DFT results

Task: estimate the r²SCAN result for La2ScCu (P4mm, no. 99).
Answer: maximum ρλ over the transport axes 56.3 ×10⁻¹⁶ Ω m²